Computed values

At the HISS+SOC level, rhombohedral ordered Hg0.6Zn0.4S (space group #160) shows a calculated smallest direct gap of 1.385 eV.